First-principles data

reaction Ru(cyclo[CH2CHCHCHCHCH])(cymene)* → Ru(cymene)* + cyclo[CH2CHCHCHCHCH]* on Ru(10-15), cymene: p-cymene
functional: RPBE//rev-vdW-DF2
energy barrier for the surface reaction from the adsorbed initial state: 0.23 eV

clean monoclinic ZrO2(-111), reaction HfCl3* → HfCl2* + Cl* (further dissociation; following HfCl4 → HfCl3* + Cl*; the grafted Hf is bonded to two O of the surface), 1.33 nm² surface cell
functional: r2SCAN+rVV10
net charge of the reacting O atom from Bader analysis of the transition state: -1.36 e
net charge of the reacting Zr atom from Bader analysis of the transition state: 2.62 e
net charge of the reacting Hf atom from Bader analysis of the transition state: 2.50 e
net charge of the reacting Cl atom from Bader analysis of the transition state: -0.73 e

the gas-phase reaction SiF3Br → SiF2Br + F
functional: a collision-limit estimate on PBE0-D3(BJ)
remark: not checked against measurements
log10 of an upper bound on the high-pressure rate constant in s⁻¹ at 200 °C: -52.0
log10 of an upper bound on the high-pressure rate constant in s⁻¹ at 300 °C: -39.8
log10 of an upper bound on the high-pressure rate constant in s⁻¹ at 400 °C: -31.2

atomic nitrogen adsorbed as a layer on Ir(211), surface cell area 1.09 nm²
functional: rev-vdW-DF2
E_f per adsorbate at 0.9 nm⁻² (average, referenced to N2(g)): -0.64 eV
E_f per adsorbate at 3.7 nm⁻² (average, referenced to N2(g)): -0.40 eV
E_f per adsorbate at 5.5 nm⁻² (average, referenced to N2(g)): -0.21 eV
E_f per adsorbate at 7.3 nm⁻² (average, referenced to N2(g)): -0.04 eV
E_f per adsorbate at 9.1 nm⁻² (average, referenced to N2(g)): 0.08 eV

gaseous Ru(C2H4)(CO)2, name: dicarbonyl(ethylene)ruthenium
functional: r2SCAN-D4//ωB97X-D3(BJ)
remark: not checked against measurements
first vertical ionization energy: 8.30 eV
adiabatic ionization energy: 7.39 eV
EA_vert: 0.89 eV
electron affinity (adiabatic): 1.59 eV
vertical photodetachment energy of the anion: 2.81 eV

zinc-blende SiGe (space group F-43m), vacancy of Si next to interstitial H, an ordered alloy, charge 0, spin 1/2, about Cs symmetry, nucleus: Si with 4 Ge at 2.40 Å, 6.05 Å from the atom with the most spin
functional: DFT-HSE06
net spin within the atom's Voronoi cell: 0.017 electrons
l = 0 projected spin population in the atom's PAW sphere: 0.001 electrons
PAW-sphere p spin population of the atom: 0.006 electrons

antipolar orthorhombic (Pbca) HfO2 with Sn on 12.5% of the cation sites, stress-free, one quasi-random Hf28Sn4O64 cell
functional: r2SCAN+rVV10
mean net Bader charge of Sn: 2.60 e
mean net Bader charge of Hf: 2.73 e
mean net Bader charge of O: -1.36 e

TaN (space group P-6m2, no. 187), B hopping between interstitial positions, B on the N site with that atom kicked out in the ground state, along the fastest diffusion direction, in the (001) plane
functional: RPBE + harmonic transition-state theory on rescaled r2SCAN geometries and vibrations
remark: not checked against measurements; the path seems to pass a lower site, so the real barrier is higher; most of the impurity would be trapped at vacancies, so a measured diffusivity would be lower; reaching this path from the most stable site may cost more
log₁₀[D(100 °C)/(m² s⁻¹)]: -15.1
log₁₀[D(400 °C)/(m² s⁻¹)]: -11.4
log₁₀[D(800 °C)/(m² s⁻¹)]: -9.7
effective activation energy of diffusivity, −kB d(ln D)/d(1/T), at 400 °C: 0.62 eV
log10 of the diffusion pre-exponential factor D0 (m²/s) at 400 °C: -6.8

Ti in place of one Si atom 4.5 Å below the Si-terminated hexagonal MoSi2(10-11) surface
functional: rev-vdW-DF2
vertical offset of Ti above the highest atoms of the clean substrate: -4.54 Å
Δr(Ti) relative to the lattice site: 0.08 Å
nearest-neighbor Ti–Mo distance: 2.62 Å
nearest-neighbor Ti–Si distance: 2.62 Å
Bader effective charge of Ti: 1.11 e
maximum host-atom displacement: 0.09 Å

substitutional cadmium impurity at the Σ5 (210)[001] symmetric tilt grain boundary in face-centered cubic aluminum, GB area per Cd atom 0.18 nm², pulled perpendicular to the GB at 0 K with Poisson contraction suppressed, GBs spaced 15 Å apart in a 32-site bicrystal of minimum transverse size 4.0 Å, strain referred to the length L0 of the pure bicrystal
functional: DFT-r2SCAN
distance between the Al-Al neighbours that the load stretches most (at 0% strain): 2.62 Å
largest inscribed sphere radius at 0% strain, with atoms treated as points: 2.4 Å

amorphous InGaZnO4, Zn atom (neighbours O at 1.89, 1.90 and 1.92 Å; nearest metal Zn at 2.89 Å; 2.37 Å from the defect) at interstitial H (charge 0; as H on metal; nearest metals Zn at 1.8 Å, Zn at 2.4 Å, Ga at 2.4 Å, In at 2.5 Å and In at 2.9 Å)
functional: LAK on r2SCAN geometries
remark: a learned potential made the glass; this form is never the stable one in HSE06
site-projected s spin magnetisation (PAW sphere): -0.003 electrons
atomic p spin population (PAW sphere): -0.003 electrons
d spin density integrated over the atom's PAW sphere: 0.007 electrons

gas-phase dissociation WEtF5⁺ → WEtF4 + F⁺
functional: ωB97M-V//ωB97X-D3(BJ)
remark: not checked against measurements
ΔE_diss(0 K): 11.90 eV